Task: estimate the DFT-PBE result for 3R-NbS2 (R3m).
Answer: density of states within about 0.2 eV of the Fermi level 0.860 states/eV per atom and mean Fermi velocity 2.494 10⁵ m/s

Task: estimate the PBE+D3(BJ) result for a two-dimensional structure of TiSSe (P3m1, no. 156) (2 layers).
Answer: density of states within about 0.2 eV of the Fermi level 0.239 states/eV per atom

Task: estimate the PBE+D3 result for a (10-10) film of AuCuSb2 (about 11 Å thick, with Pb for the outermost Sb).
Answer: density of states within about 0.2 eV of the Fermi level 0.311 states/eV per atom

Task: estimate the rev-vdW-DF2 result for HfTiN2 (Pmmn, no. 59).
Answer: density of states within about 0.2 eV of the Fermi level 0.367 states/eV per atom

Q: What does WC give for beta-elemental tin?
A: The density of states within about 0.2 eV of the Fermi level is 0.505 states/eV per atom and the mean Fermi velocity is 12.36 10⁵ m/s.

Task: estimate the DFT (LDA) result for the (110) surface of PtNi5 (Pmmm) (8.4 Å film).
Answer: density of states within about 0.2 eV of the Fermi level 1.828 states/eV per atom, spin polarisation near the Fermi level -79.69 % and largest spin moment on one atom 0.722 μB

Task: estimate the DFT-PBE result for the (10-10) face of molybdenum monocarbide (P63/mmc, no. 194) (10.0 Å film).
Answer: density of states within about 0.2 eV of the Fermi level 0.397 states/eV per atom

Q: What does DFT (LDA) give for the (101) face of MnFe (P4/mmm, no. 123) (5.9 Å film) (remark: doubtful)?
A: The density of states within about 0.2 eV of the Fermi level is 2.151 states/eV per atom.

Task: estimate the DFT-PBEsol result for the (110) face of MnAu2Al (Fm-3m, no. 225) (6.7 Å film).
Answer: density of states within about 0.2 eV of the Fermi level 0.444 states/eV per atom, spin polarisation near the Fermi level -14.89 % and largest spin moment on one atom 3.880 μB

Task: estimate the PW91 result for the (100) face of CoPtSi2 (Pmn21, no. 31) (8.6 Å film).
Answer: density of states within about 0.2 eV of the Fermi level 0.508 states/eV per atom

Task: estimate the optB88-vdW result for Si2CGe (P3m1).
Answer: density of states within about 0.2 eV of the Fermi level 0.137 states/eV per atom

Q: What does DFT-PBEsol give for the (10-10) face of RuNi2Si6 (P-3m1, no. 164) (6.7 Å film)?
A: The density of states within about 0.2 eV of the Fermi level is 0.409 states/eV per atom.